Calculated properties

Co4NbTi (space group F-43m, No. 216) was studied in PBE, where its electronic density of states near the Fermi level (within about 0.2 eV) equals 1.502 states/eV per atom.
Within LDA, rock-salt InP (space group Fm-3m, No. 225) (on the lattice of InAs) is found to have an electronic density of states near the Fermi level (within about 0.2 eV) of 0.598 states/eV per atom and a mean carrier speed at the Fermi energy of 7.280 10⁵ m/s.
MgFeO3 (space group R-3) (+4.5% biaxial strain in the (0001) plane) was studied in r2SCAN+rVV10, where its electronic density of states near the Fermi level (within about 0.2 eV) equals 0.954 states/eV per atom, its spin polarisation near the Fermi level equals -15.57 % and its maximum local spin moment equals 2.457 Bohr magnetons.
Al5CuNi3Ru (space group P4mm, No. 99) (+1.2% shear strain between [100] and [001]) was studied in r2SCAN, where its electronic density of states near the Fermi level (within about 0.2 eV) equals 0.305 states/eV per atom, its strain energy equals 0.623 meV/atom and its shear component of the stress tensor equals 1.386 GPa.
CaFeO2 (space group P4/mmm) (on the lattice of CaCuO2) was studied in WC, where its electronic density of states near the Fermi level (within about 0.2 eV) equals 0.415 states/eV per atom, its mean carrier speed at the Fermi energy equals 3.726 10⁵ m/s, its spin polarisation near the Fermi level equals -63.21 %, its isotropic shear modulus μ (Hill approximation) equals 78.90 GPa, its VRH Young's modulus equals 192.8 GPa and its elastic tensor component C11 equals 274.1 GPa.
Fe3Ni4 (space group C2/m, No. 12) was studied in WC, where its electronic density of states near the Fermi level (within about 0.2 eV) equals 0.951 states/eV per atom, its spin polarisation near the Fermi level equals -66.04 % and its maximum local spin moment equals 2.725 Bohr magnetons.
Within PBE, Fe2GaInO6 (space group P-3m1, No. 164) (remark: doubtful) is found to have an electronic density of states near the Fermi level (within about 0.2 eV) of 0.621 states/eV per atom and a spin polarisation near the Fermi level of 21.32 %.
Within WC, AuCu3-type Ga3Lu (+4.5% uniaxial strain along [111], other dimensions held) is found to have an electronic density of states near the Fermi level (within about 0.2 eV) of 0.386 states/eV per atom and a mean carrier speed at the Fermi energy of 7.705 10⁵ m/s.
Within r2SCAN, ordered HgS0.5Se0.5 (space group R-3m, No. 166) (remark: doubtful) is found to have an electronic density of states near the Fermi level (within about 0.2 eV) of 0.398 states/eV per atom.
Within PBEsol, cubic perovskite AlNdO3 (remark: not the ground state) is found to have an electronic density of states near the Fermi level (within about 0.2 eV) of 1.512 states/eV per atom, a spin polarisation near the Fermi level of 100 % and a maximum local spin moment of 2.855 Bohr magnetons.
Sn3CGe2 (space group P3m1) was studied in LDA (remark: doubtful), where its electronic density of states near the Fermi level (within about 0.2 eV) equals 0.111 states/eV per atom.
Within r2SCAN, rutile IrO2 is found to have an electronic density of states near the Fermi level (within about 0.2 eV) of 0.491 states/eV per atom.
ReW3 (space group Immm, No. 71) (+1.6% uniaxial strain along [010], other dimensions held) was studied in PBEsol, where its electronic density of states near the Fermi level (within about 0.2 eV) equals 0.653 states/eV per atom, its mean carrier speed at the Fermi energy equals 6.138 10⁵ m/s, its strain energy equals 5.420 meV/atom and its uniaxial tensile stress (negative in compression) equals 8.144 GPa.
HfMoN2 (space group P-6m2, No. 187) was studied in r2SCAN, where its electronic density of states near the Fermi level (within about 0.2 eV) equals 0.242 states/eV per atom and its mean carrier speed at the Fermi energy equals 2.270 10⁵ m/s.
AgCo (space group P2/m, No. 10) was studied in PBE, where its electronic density of states near the Fermi level (within about 0.2 eV) equals 1.035 states/eV per atom, its spin polarisation near the Fermi level equals -71.05 % and its maximum local spin moment equals 1.780 Bohr magnetons.
Within MS2, Hf3N5V2 (space group R-3m, No. 166) (+1% biaxial strain in the (0001) plane) is found to have an electronic density of states near the Fermi level (within about 0.2 eV) of 0.495 states/eV per atom.
Within r2SCAN, WCo7 (space group Pmm2) is found to have an electronic density of states near the Fermi level (within about 0.2 eV) of 0.872 states/eV per atom, a spin polarisation near the Fermi level of -45.28 % and a maximum local spin moment of 1.974 Bohr magnetons.
Within PBE, O6SnSr2Ta (space group P4/mmm, No. 123) (at 10 GPa) is found to have an electronic density of states near the Fermi level (within about 0.2 eV) of 0.252 states/eV per atom.
Bi3GaSc2 (space group P-6m2, No. 187) (-2.25% biaxial strain in the (11-20) plane) was studied in r2SCAN, where its electronic density of states near the Fermi level (within about 0.2 eV) equals 0.504 states/eV per atom.
AgAlSb2Se5 (space group P3m1, No. 156) was studied in LDA, where its electronic density of states near the Fermi level (within about 0.2 eV) equals 0.184 states/eV per atom.
Within PBE, Pt2SnTe6 (space group P-3m1, No. 164) is found to have an electronic density of states near the Fermi level (within about 0.2 eV) of 0.470 states/eV per atom.
Within RPBE+D3, Ga2S2Se (space group P-3m1, No. 164) (at 2 GPa) is found to have an electronic density of states near the Fermi level (within about 0.2 eV) of 0.407 states/eV per atom.
Sn3Ge5C2 (space group Imm2) (-1.5% biaxial strain in the (001) plane) was studied in PBE (remark: doubtful: the k-mesh, or the interpolation on it, may be too coarse), where its electronic density of states near the Fermi level (within about 0.2 eV) equals 0.167 states/eV per atom.
Within LDA, S2Se2VW (space group P3m1, No. 156) (+2.4% biaxial strain in the (0001) plane, other dimensions held) is found to have an electronic density of states near the Fermi level (within about 0.2 eV) of 0.441 states/eV per atom, a spin polarisation near the Fermi level of -31.58 % and a maximum local spin moment of 0.508 Bohr magnetons.